Computed values

crystal; case; theory; remark; relative weight of the specified vibration in the band [%]
a-SiO2 surface at a coverage of 4.1 OH/nm²; "band of the bend of OH bonded to Si (mixed with the Si-O stretch of OH bonded to Si; umbrella of SiH3 bonded to O; the 2nd highest in wavenumber of 3 such; one mode per cell) at the reacting site after the step O-H* + SiH3(NiPr2) → O-SiH3* + HNiPr2, 1.5 nm² cell"; r2SCAN+rVV10; "one small patch, and a learned potential made the glass; the product may have lower forms"; 37